Simulation summary

We ran DFT-PBEsol on MnBr2 (space group P4/nbm) (remark: doubtful) and found that its direction-averaged hole mass mh (harmonic mean) is 1.494 m0.
When C₂H₄N₂Se₂ (space group P2₁/c) (lattice parameters set to C₂H₄N₂S₂ values) is calculated with r2SCAN+D3(BJ) (remark: doubtful), the direction-averaged hole mass mh (harmonic mean) is 1.831 m0.
When SrGeS₂ (space group P4/mmm) is calculated with DFT-PBEsol, the direction-averaged hole mass mh (harmonic mean) is 0.102 m0, the Hill shear modulus is 34.34 GPa, the E_VRH is 86.88 GPa, the C11 is 110.4 GPa and the C12 is 54.23 GPa.
When Mg3CdZn3O7 (space group R3m) (-2.4% biaxial strain in the (0001) plane) is calculated with DFT-r2SCAN, the direction-averaged hole mass mh (harmonic mean) is 0.808 m0, the strain energy per atom is 11.22 meV atom⁻¹ and the average in-plane stress (tensile positive) is -6.003 GPa.